DFT results

Compound, Symmetry, System, Method, Remark, Formation enthalpy [eV]
Po2Bi2Se, R-3m, "neutral antisite selenium on the bismuth sublattice, 35-atom host supercell, chemical potentials taken from the elemental phases", rVV10, -, 1.17
ScRhPtZn, F-43m, "neutral Pt vacancy, 32-atom cell, from the pure elements", DFT-r2SCAN, -, 2.10
Sn3Ge4Si5, Cm, "neutral tin vacancy (next to 2 Ge and 2 Si), 24-atom host supercell, chemical potentials taken from the elemental phases", DFT-PBEsol, -, 1.36
barium indium germanide (Ba3In4Ge2), C2/m, "neutral indium vacancy (next to 1 Ge and 2 In), 27-atom host supercell, chemical potentials taken from the elemental phases", optB88-vdW, doubtful: it includes the strain energy of another functional's geometry, 0.87
MoSi3C4, Pmm2, "neutral molybdenum vacancy, 32-atom host supercell, chemical potentials taken from the elemental phases", MS-PBEl, doubtful: it includes the strain energy of another functional's geometry, 2.14
AlIn2BSb4, P1, "neutral antisite indium on the aluminum sublattice, 32-atom host supercell, chemical potentials taken from the elemental phases", DFT-r2SCAN, -, -0.07
calcium lanthanum selenide (Ca2LaSe3), P-3m1, "neutral interstitial boron, 24-atom host supercell, chemical potentials taken from the elemental phases", DFT-r2SCAN, -, 2.95
La2Ir3AgGa4, P-4m2, "neutral Ir interstitial, 30-atom cell, from the pure elements", SCAN+rVV10, doubtful: it includes the strain energy of another functional's geometry, 0.56
Au3Ag7Al intermetallic, P3, "neutral gold vacancy, 33-atom host supercell, chemical potentials taken from the elemental phases", DFT-PBEsol, -, 1.12
Ba2Pt4NiGe3, P-4m2, "neutral Pt vacancy (site 2 of 3), 30-atom cell, from the pure elements", DFT-HSE06, doubtful: it includes the strain energy of another functional's geometry, 1.42
Al5P3As2, C2, "neutral As vacancy, 30-atom cell, from the pure elements", DFT-HSE06, -, 4.63
Sr2RuGa3 intermetallic, P63/mmc, "neutral strontium vacancy, 36-atom host supercell, chemical potentials taken from the elemental phases", DFT-r2SCAN, -, 1.61
ytterbium ruthenium phosphide (YbRu2P2), I4/mmm, "neutral ytterbium vacancy, 25-atom host supercell, chemical potentials taken from the elemental phases", MACE-MPA-0 (machine-learned potential), -, 3.33
Cs2TeCl4I2, I4/m, "neutral antisite chlorine on the iodine sublattice, 36-atom host supercell, chemical potentials taken from the elemental phases", r2SCAN+rVV10, -, -0.53
Zr6CO, R32, "neutral carbon self-interstitial, 32-atom host supercell, chemical potentials taken from the elemental phases", r2SCAN+D3(BJ), -, -1.75
ordered YNi2Sn0.5Ge1.5, P-4m2, "neutral antisite germanium on the nickel sublattice (site 2 of 3), 30-atom host supercell, chemical potentials taken from the elemental phases", MACE-MPA-0 (machine-learned potential), -, 1.01
Mo3TaSe6Te2, P1, "neutral selenium vacancy (site 5 of 6), 24-atom host supercell, chemical potentials taken from the elemental phases", DFT-r2SCAN, doubtful: it includes the strain energy of another functional's geometry, 2.63
hafnium molybdenum nitride (HfMoN2), P-6m2, "neutral hafnium self-interstitial, 32-atom host supercell, chemical potentials taken from the elemental phases", DFT-PBEsol, -, 3.63
In5Ga3As8, Pm, "neutral In interstitial, 32-atom cell, from the pure elements", DFT-PBEsol, doubtful, 2.58
Al4Ga2As3Sb3, Pm, "neutral antisite aluminum on the arsenic sublattice (site 1 of 3), 24-atom host supercell, chemical potentials taken from the elemental phases", DFT-PBEsol, doubtful, 2.11
ordered InP0.125As0.75Sb0.125, Pmm2, "neutral indium vacancy (next to 2 As, 1 P and 1 Sb), 32-atom host supercell, chemical potentials taken from the elemental phases", BEEF-vdW, doubtful: it includes the strain energy of another functional's geometry, 1.55
HfZr3S4Se4, P3m1, "neutral S vacancy (next to 1 Hf and 2 Zr), 36-atom cell, from the pure elements", rVV10, -, 3.54
NbMo3S4Se4, P-6m2, "neutral S-on-Se antisite (next to 3 Mo), 36-atom cell, from the pure elements", rVV10, -, -0.54
ordered In0.25Al0.75As0.5Sb0.5, R3m, "neutral antisite antimony on the indium sublattice, 32-atom host supercell, chemical potentials taken from the elemental phases", AM05, doubtful: it includes the strain energy of another functional's geometry, 1.74